double perovskite Ba2LuRuO6 was studied in r²SCAN, where its one-dimensional rms displacement of Ba atoms at 298 K equals 0.079 Å, its one-dimensional rms displacement of Lu atoms at 298 K equals 0.057 Å, its one-dimensional rms displacement of Ru atoms at 298 K equals 0.050 Å and its one-dimensional rms displacement of O atoms at 298 K equals 0.087 Å.
Within r²SCAN, CuMnCr4S8 (space group F-43m, cubic) (absolute temperature 600 K) is found to have a 3rd-order/2nd-order force ratio in percent for thermal displacements with classical statistics of 25, a 4ph percentage of the scattering rate of heat-carrying modes of 10 and a percentage of κ_lat carried by phonon coherences of 5.
Within r²SCAN+SOC, holes in the valence band of chalcopyrite LiAlTe2 is found to have a maximum S²σ/τ at 300 K of 8.5 ×10¹⁰ W/(m K² s), a maximum S²σ/τ at 600 K of 25 ×10¹⁰ W/(m K² s) and a maximum S²σ/τ at 900 K of 37 ×10¹⁰ W/(m K² s).
CuMg2AlSe4 (space group I-42m, tetragonal) was studied in r²SCAN (remark: without LO-TO splitting), where its highest optical phonon frequency at Γ equals 349 cm^-1.